DFT results

[r²SCAN] CaCo2Ge2 (001) surface (space group I4/mmm), terminated by a half-occupied layer of Ca over Ge: vertical relaxation of surface calcium (negative towards the centre of the slab) = -0.32 angstrom
[r²SCAN] TiP2O7 (space group Pa-3), (100) surface, ending in O over P: vertical relaxation of surface oxygen (negative towards the centre of the slab) = -0.20 angstrom
[r²SCAN] Y3GaS6 (010) surface (space group Cmc21), terminated by 2 S over S: vertical relaxation of surface sulfur (negative towards the centre of the slab) = 0.21 angstrom
[r²SCAN] VNiSi (space group Pnma), (001) surface, ending in V over Si: vertical relaxation of surface vanadium (negative towards the centre of the slab) = -0.13 angstrom
[r²SCAN] rock-salt gallium monotelluride (110) surface, terminated by GaTe over GaTe: vertical relaxation of surface tellurium (negative towards the centre of the slab) = 0.39 angstrom
[r²SCAN] LaAu2In2 (112) surface (space group I4/mmm), terminated by Au over LaIn2: vertical relaxation of surface gold (negative towards the centre of the slab) = -0.45 angstrom
[r²SCAN] double perovskite calcium magnesium tungstate (010) surface, terminated by O over O: vertical relaxation of surface oxygen (negative towards the centre of the slab) = -0.09 angstrom
[r²SCAN] MgAu5Ga (112) surface (space group P4/mmm), terminated by 2 Au over MgAuGa: vertical relaxation of surface gold (negative towards the centre of the slab) = -0.02 angstrom
[r²SCAN] ZrMoN2 (100) surface (space group Pnma), terminated by Zr over N, N and Mo: vertical relaxation of surface zirconium (negative towards the centre of the slab) = -0.37 angstrom
[r2SCAN+rVV10] Ba4InO (space group Cmcm), (010) surface, ending in half a plane of Ba over Ba: vertical relaxation of surface barium (negative towards the centre of the slab) = -0.43 angstrom
[r²SCAN] W3B2 (201) surface (space group P4/mbm), terminated by B over W: vertical relaxation of surface boron (negative towards the centre of the slab) = -0.10 angstrom
[r²SCAN] Cu2MoO5 (100) surface (space group C2/m), terminated by 2 O over Cu: vertical relaxation of surface oxygen (negative towards the centre of the slab) = -0.14 angstrom